First-principles data

We ran RPBE//r2SCAN+rVV10 on the reaction Ni(NMe2)2* → Ni vacancy + Ni(NMe2)2(g) at a top Ni atom (originally bonded to 5 F) on NiF2(110) (1.20 nm² cell) (remark: not checked against measurements; its electronic state is in doubt) and found that its desorption energy of the etch product is 0.09 eV.

We ran r2SCAN+rVV10 on the reaction CdCl2* → Cd vacancy + CdCl2(g) at a top Cd atom (originally bonded to 7 F) on CdF2(111) (1.50 nm² cell) (remark: not checked against measurements) and found that its desorption energy of the etch product is 4.61 eV.

We ran HSE06-D3(BJ)//r2SCAN+rVV10 on the reaction Sc(N2H4)* + 3 F* → Sc vacancy + ScF3(N2H4)(g) at a top Sc atom (originally bonded to 5 F) on ScF3(100) at its fivefold site (1.62 nm² cell) (remark: not checked against measurements; includes a rearrangement of the surface; the vacancy's form may be peculiar to r2SCAN+rVV10) and found that its desorption energy of the etch product is 6.28 eV.

When the reaction HfI3* + F* → Hf vacancy + HfFI3(g) at a top Hf atom (originally bonded to 6 F) on HfOF2 in the amorphous phase (surface unit cell of 1.39 nm²) is calculated with RPBE//r2SCAN+rVV10 (remark: not checked against measurements; a state may be metastable; one site of one small amorphous model), the desorption energy of the etch product is -0.04 eV.

We ran RPBE//r2SCAN+rVV10 on the reaction Ti(NH3)2* + 4 F* → Ti vacancy + TiF4(NH3)2(g) at a top Ti atom (originally bonded to 4 O and 2 F) on (101) facet of anatase TiO2, fluorinated with 10.3 F per nm² (surface unit cell of 1.16 nm²) (remark: not checked against measurements; a state may be metastable) and found that its desorption energy of the etch product is 0.83 eV.

When the reaction SnH4* → Sn vacancy + SnH4(g) at a top Sn atom (originally bonded to 6 F) on SnF4(001) (surface unit cell of 1.65 nm²) is calculated with RPBE//r2SCAN+rVV10 (remark: not checked against measurements; a state may be metastable), the desorption energy of the etch product is 1.06 eV.

When the reaction Zn(tfac)* + Cl* → Zn vacancy + ZnCl(tfac)(g) (tfac = trifluoroacetylacetonate) at a top Zn atom (originally bonded to 4 Cl) on exposed (100) plane of delta-phase ZnCl2 (surface unit cell of 1.82 nm²) is calculated with ωB97M-V//r2SCAN+rVV10 (remark: not checked against measurements), the desorption energy of the etch product is 2.28 eV.

When the reaction Hf(OH)* + 3 Cl* → Hf vacancy + HfCl3(OH)(g) at a top Hf atom (originally bonded to 4 O and 3 Cl) on Cl-terminated m-HfO2(-111) (9.2 Cl nm⁻²) (surface unit cell of 1.31 nm²) is calculated with ωB97M-V//r2SCAN+rVV10 (remark: not checked against measurements; a state may be metastable; includes the strain of a crowded layer; may include a rearrangement of the surface), the desorption energy of the etch product is 3.08 eV.